compound, system, method, remark, result
hydrogenated amorphous SiC with 42 atomic percent hydrogen (simulated as Si40C44H60), one He atom, r2SCAN on r2SCAN+rVV10 geometries, not checked against measurements; the glass is a bond-switching model, "binding energy at the deepest site in the host (free gas as zero, negative if bound, median across 5 cells) 0.04 eV"
amorphous HfO2 with 6.7 OH per nm², "reaction O-H* + Hf(NMe2)4 → O-Hf(NMe2)3* + HNMe2 (Hf(NMe2)4 = tetrakis(dimethylamido)hafnium) at a full inhibitor layer of butylamine (bound by BuNH2 + OH* → C4H10N* + H2O; 4.2 per nm²), less one molecule per cell,, 1.19 nm² cell, gas at 10 Pa", transition-state theory on HSE06-D3(BJ)//r2SCAN+rVV10, "not checked against measurements; from a constrained structure, not a true saddle; one patch of a glass that a learned potential made; the separated products may be too high; the top may be a constrained point on the way into the layer; with estimated vibrations", "log10 of the site-normalized net reaction rate in s⁻¹ at 150 °C, with competing channels neglected -5.9; log10 of the site-normalized net reaction rate in s⁻¹ at 250 °C, with competing channels neglected -6.3; log10 of the site-normalized net reaction rate in s⁻¹ at 350 °C, with competing channels neglected -6.5"
decomposition of the ZnI adsorbate to Zn and I adatoms on molybdenum (110), -, harmonic transition-state theory on RPBE//rev-vdW-DF2, "a bond is so stretched that an adsorbate may be little more than its pieces; the path may rise further; the barrier may be far too high, as the path may not begin at the reactant's lowest pose; the path may not begin at the reactant's pose; only an estimate, as no saddle converged", log10(k_f/s⁻¹) at 200 °C 6.4; log10(k_f/s⁻¹) at 300 °C 7.4; log10(k_f/s⁻¹) at 400 °C 8.1
(2×1)-reconstructed Ge(100) surface with each dimer atom capped by a single H, "etch step (*Ge)2(*GeH)GeH + HF(g) + H2O(g) → (*Ge)2GeHF + *GeH2 + H2O(g) (HF breaking the Ge-Ge dimer bond, with H2O as the proton's relay), 1.28 nm² cell", HSE06-D3(BJ)//r2SCAN+rVV10, "its k-points omit Γ, so the gap may be too wide", "vacuum-aligned lowest unoccupied level of the product slab, free of gaseous products -3.50 eV"
α-In2Se3 homobilayer (both tetrahedrally coordinated sides at the interface) switching from AcBbA BcCaB to AcBbA CaAbC by interlayer sliding, "at +1% biaxial strain, sites lettered from the bottom, anions in capitals", rev-vdW-DF2, "not checked against measurements; a layer's own planes slip at some shifts, so it may keep its form only by symmetry", strained lattice constant a (fixed at the isolated layer's value at this strain) 4.097 Å; change in the electrostatic potential offset (upper vacuum plateau minus lower) 12.6 mV; switchable P_2D (half the absolute change in vertical dipole per area) 0.056 pC/m
gaseous ReO⁺, "quintet, cation of: rhenium monoxide", ωB97M-V//ωB97X-D3(BJ), "the singlet is spin-contaminated, so the true gap may differ much; a ground state's spin is unsure", quintet-to-singlet electronic energy change 0.23 eV
amorphous In-Ga-Zn oxide (In:Ga:Zn = 1:3:2), "O atom (bonded to 1 In and 2 Ga at 1.82 to 2.25 Å), defect-free, quenched sample 1", r²SCAN, such values missed their lab check; a learned potential made the glass, ¹⁷O quadrupole coupling constant (C_Q) 4.85 MHz; EFG asymmetry parameter η 0.74
bare amorphous Al2O3 substrate, "HfCl4 adsorbed on a full inhibitor layer of (dimethylamino)trimethylsilane (bound by SiMe3(NMe2) → SiC4H12N* + CH3*; 0.9 per nm²), 1.11 nm² cell", transition-state theory on optB88-vdW//r2SCAN+rVV10, not checked against measurements; one patch of a glass that a learned potential made; with estimated vibrations, Arrhenius desorption activation energy of the intact molecule at 250 °C 2.30 eV; log10 of the rate coefficient for molecular desorption in s⁻¹ at 150 °C -8.8; log10 of the rate coefficient for molecular desorption in s⁻¹ at 250 °C -3.5; log10 of the rate coefficient for molecular desorption in s⁻¹ at 350 °C 0.0
gaseous ZrCl3(NH2)⁻, "doublet, anion of: amidotrichlorozirconium", ωB97X-D3(BJ), -, energy of zero-point vibrations 0.728 eV; lowest harmonic wavenumber ν̃_min 39 cm^-1; highest harmonic frequency 3635 cm^-1
bare C54-TiSi2(001), "surface Ti atom (bonded to H and 8 Si, and to C and Zn of the adsorbate; 0.1 Å above the adsorbate-free surface's top heavy atom; one of 2 alike) beside intact adsorbed ZnEt2, coverage 0.64 per nm²", r2SCAN ΔSCF on r2SCAN+rVV10 geometries, "its lab check passed, but had no case like this; the thin slab distorts; the surface is metastable, as it has a lower form", Ti 2p3/2 binding energy shift relative to the substrate peak 0.73 eV; initial-state part of BE(Ti 2p3/2) − BE(substrate Ti 2p3/2) 1.11 eV; ΔBE_final(Ti 2p3/2) vs. substrate peak -0.38 eV
"bare NiSi(010), in the setting Pnma, whose b is the shortest axis", "Si atom (bonded to 3 H, and to 2 Ni and Si of the surface) of intact adsorbed SiH3, coverage 0.89 per nm²", RPBE ΔSCF on r2SCAN+rVV10 geometries, "not checked against measurements; the thin slab distorts; the surface is metastable, as it has a lower form; at best metastable, as a reacted form is lower", "ΔBE(Si 2p3/2) vs. Si bonded to 4 H in gas-phase SiH4, after adding the work function Φ of the adsorbate-free surface -2.41 eV"
"dehydrated surface of amorphous SiO2 bearing strained, exposed Si centers and 1.4 free OH groups per square nanometer", "reaction Mo(CO)6 → MoC6O6* (in which the surface's Si-O bond parts), 1.45 nm² cell, gas at 10 Pa", transition-state theory on HSE06-D3(BJ)//r2SCAN+rVV10, "r2SCAN+rVV10 missed its lab check on sticking probabilities; one patch of a glass that a learned potential made; the product can fall back, so it assumes a further step that takes 1 s; the slab has a lower form; with estimated vibrations", "log10 of the site-normalized net reaction rate in s⁻¹ at 150 °C, with competing channels neglected -9.9; log10 of the site-normalized net reaction rate in s⁻¹ at 250 °C, with competing channels neglected -9.0; log10 of the site-normalized net reaction rate in s⁻¹ at 350 °C, with competing channels neglected -9.6; log10 of the site-normalized net reaction rate in s⁻¹ at 450 °C, with competing channels neglected -10.0"
clean Ru(0001), "reaction SiMe3(NMe2) → SiMe3* + NMe2* (dissociative adsorption), 1.01 nm² cell", r2SCAN+rVV10, -, "ΔE_ZPE of adsorption, prior to reaction -0.02 eV; zero-point energy correction to the reaction energy from the separated reactants to the product -0.05 eV"
clean AlN(10-10) slab, "B atom (in BCl2; bonded to 2 Cl, and to N of the surface) of reacted BCl3 (split into BCl2 (on Al and N) and Cl (on Al)), coverage 1.08 per nm²", r2SCAN+rVV10, other products may be lower, distance from B to its nearest bonded Cl neighbour 1.79 Å; longest B–Cl bond 1.82 Å; B(adsorbate)-N(surface) bond distance 1.38 Å; height above the topmost non-hydrogen atom of the adsorbate-free surface 1.3 Å
Si52N56H16 model of Si-rich a-SiN:H with 13% hydrogen content, "reaction Si-N + H2 → Si-H + H-N of one molecule with one Si-N bond, mean over 3 typical bonds", r2SCAN+rVV10, "barely checked against measurements; the glass is a bond-switching model; probably about 0.2 eV too low, to judge by coupled cluster on molecules; at some sites the attacked bond doesn't fully break; at some sites a higher saddle may lie on the way", E_TS (vs. free gas + empty glass) 2.47 eV; E_act with respect to the molecule's most favorable state next to the bond 2.35 eV
adsorbed CH2C(C)CHCHC on Sc–Si-terminated ScSi(010) (lattice constants ordered c < a < b), -, optB88-vdW//rev-vdW-DF2, the same calculation in rev-vdW-DF2 missed its lab check, ΔE_f [CH4(g)/H2(g) reference] 6.54 eV
BCl3 adsorbed on bare Ni(111), "coverage 1.20 per nm², intact", r2SCAN+rVV10, "this method missed its lab check; at best metastable, as a reacted form is lower in r2SCAN+rVV10", binding energy to the surface (negative if bound) -1.49 eV
the reaction MoF3* → MoF2* + F* on Si-terminated Mo5Si3(110), -, harmonic transition-state theory on rev-vdW-DF2, this method missed its lab check on barriers, log10(k_f/s⁻¹) at 200 °C 10.9; log10(k_f/s⁻¹) at 300 °C 11.3; log10(k_f/s⁻¹) at 400 °C 11.6; log10 of the backward rate constant in site⁻¹ s⁻¹ at 300 °C and unit coverages 7.5
gaseous HfMe4, name: tetramethylhafnium, ωB97M-V//ωB97X-D3(BJ), the ion is at best metastable, Hf(5d) character of the attached electron's orbital at the anion's equilibrium geometry 70 %; Hf(6s) character of the attached electron's orbital at the anion's equilibrium geometry 14 %; H(1s) character of the attached electron's orbital at the anion's equilibrium geometry 7 %; portion of the geometry-optimised anion's extra-electron orbital falling outside the shells occupied in the free atoms 7 %; r_rms of the extra electron's orbital in the relaxed anion 2.1 Å
"Si0.25Ge0.75(001)-(2×1):H, with the reaction site excluded from the H coverage", "reaction Ge2H6(g) → GeH3* + GeH3* (dissociative adsorption) at the two atoms of one dimer (bare Si and bare Si), 2.51 nm² cell", HSE06-D3(BJ)//r2SCAN+rVV10, r2SCAN+rVV10 missed its lab check on barriers; a lower path may exist; one random arrangement of the alloy; other bonds change too; the product isn't quite the equation's, activation energy for the back reaction 1.45 eV
amorphous In-Ga-Zn oxide (In:Ga:Zn = 2:1:1), "O atom (bonded to 2 In and 1 Zn; 2.87 Å from the defect) at interstitial H (charge +1; as a hydroxyl; nearest metals Zn at 2.5 Å, Ga at 2.5 Å, In at 2.6 Å, Ga at 2.7 Å and In at 2.8 Å)", HSE06 on r2SCAN geometries, such values missed their lab check; a learned potential made the glass, ¹⁷O quadrupole coupling constant (C_Q) 5.37 MHz
"vacancy-compensated HfO2:Al (space group P42/nmc, 6.25 at.% Al on a cation basis, 1.56% of O sites empty, dopants successively filling neighboring cation planes ⊥ b of the polar phase)", "stress-free, Hf30Al2O63 cell", r2SCAN+rVV10, this method missed its lab check, relative energy (polar Pca2_1 phase = 0) 15.8 meV per formula unit
the gas-phase ion-pair formation e⁻ + FeH2(CO)2 → FeH2(CO)⁻ + CO⁺ + e⁻, -, B2GP-PLYP-D3(BJ)//ωB97X-D3(BJ), not checked against measurements; spin-contaminated, thermochemical threshold at 0 K 14.30 eV
aqueous half-reaction [IrCl6]²⁻ + e⁻ ⇌ [IrCl6]³⁻, -, LC-ωPBE-D3(BJ)/SMD//B3LYP-D4 with no outer waters and a literature proton hydration energy, the same calculation in ωB97M-V/SMD missed its lab check; the method's mean absolute error on like measurements is 0.44 V, standard-state reduction potential referenced to SHE 0.55 V